DFT results

crystal, symmetry, theory, volume [A^3/atom]
Cl7MnRbRe, P3m1, r2SCAN+U, 27.1